First-principles data

Crystal  Case  Method  Remark  ⁶⁹Ga quadrupole coupling constant [MHz]
alpha-GaN  complex of As on the N site and Be on the Ga site, charge 0, spin 1/2, about Cs symmetry, nucleus: Ga with 4 N at 1.94 to 1.95 Å, 4.77 Å from the atom with the most spin, mean of 2 alike  PBEsol on HSE06 geometries  the sign means little, as η is near 1  2.94